Calculated properties

The (11-20) surface plane of Sc3S2 (space group No. 166) (7.1-Å-thick slab) was studied in LDA, where its workfunction equals 2.89 eV.

A (11-20) film of MgYPt4Al2 (about 9 Å thick (on the ordered crystal's own axes), with Zn for the outermost Mg) was studied in PBEsol, where its calculated energy gap equals 0.00 eV.

Within r²SCAN, Pb substituting for Ag in Rb2AgBr3 (space group No. 62) (1 in every 8 substituted) is found to have a cell parameter a of 9.645 Å, a lattice parameter b of 4.719 Å, a cell parameter along the c axis of 18.98 Å, an average distance from the impurity site to the 4 nearest atoms of 3.117 Å and a relative change in mean atomic volume of 2.168 %.

The (10-10) surface plane of Ti2Ru3Ga (space group No. 164) (11.1-Å-thick slab) was studied in rev-vdW-DF2, where its density of states within about 0.2 eV of the Fermi energy equals 0.476 states/eV per atom.

Pb substituting for Cu in CuInGe2O6 (space group R3) (1 in 4) was studied in HSE06 (remark: doubtful: it includes the strain energy of another functional's geometry), where its substitutional energy equals 1.20 eV.

Within PBEsol+DMFT, the (11-20) surface of CoNiCu2 (space group P3m1) (3.7 Å film) is found to have a largest screened d-shell local moment in the paramagnetic phase of 1.508 μB, a largest equal-time local magnetic moment of any d shell of 1.831 μB and a m*/m_band of 4.053.

Within LDA, the (100) surface plane of SnGe2 (space group No. 119) (8.4 Å layer with hydrogen surface passivation) (remark: doubtful: it includes the strain energy of another functional's geometry) is found to have a γ (relative to bulk and molecular H2) of 0.349 J/m².

The (010) surface plane of HfPtSi2 (space group No. 31) (17.1-Å-thick slab) was studied in PBEsol, where its γ_surf equals 2.02 J/m².

Within LDA, the (11-20) surface plane of Nb4GeC2Sb (space group No. 187) (8.2-Å-thick slab) (remark: doubtful: it includes the strain energy of another functional's geometry) is found to have a γ_surf of 2.48 J/m².

A neutral Si vacancy in LaRh6Si3Sb (space group P-6m2) (33-atom cell) was studied in HSE06, where its density of states within about 0.4 eV of the Fermi energy equals 0.307 states/eV per atom.

Within rev-vdW-DF2, a neutral vacancy on the P sublattice in ZrP2O6F2 (space group No. 147) (33 atoms per supercell) is found to have a largest on-site spin moment of 1.210 μB.

Neutral H at an interstitial site in La4Ge3 (space group No. 220) (in the lanthanum-rich limit, using a cell of 28 atoms) was studied in r²SCAN, where its ΔE_f equals -0.17 eV.

Within HSE06, the (010) surface plane of PtNiCu6 (space group No. 12) (3.6-Å-thick slab) (remark: doubtful) is found to have a density of states within about 0.2 eV of the Fermi energy of 0.298 states/eV per atom.

Within r²SCAN+D3(BJ)-ATM, N substituting for O (4-fold site) in Ba2Sc2O5 (space group No. 8) (1 in every 20 substituted) is found to have a calculated energy separation between the highest filled and lowest empty states of 1.203 eV.

Within rev-vdW-DF2, ZrSnPtSe6 (space group No. 156) is found to have a density of states within about 0.4 eV of the Fermi energy of 0.185 states/eV per atom.

Within r²SCAN, PtNi3 (space group No. 194) is found to have a density of states within about 0.4 eV of the Fermi energy of 1.137 states/eV per atom, a spin polarization P close to the Fermi level of -72.13 % and a largest on-site spin moment of 0.869 μB.